## HgMgTe2 (I-42d, No. 122), 3 GPa
DFT-HSE06 results
remark: without LO-TO splitting
top zone-centre optical mode: 283 cm⁻¹

## Hf2GaC (R3m)
PET-OMAD-S (machine-learned potential) results
remark: without LO-TO splitting
top zone-centre optical mode: 599 cm⁻¹